Calculations on Na4SrP2 (space group R-3m) with DFT-r2SCAN yield a formation energy of -0.65 eV/atom.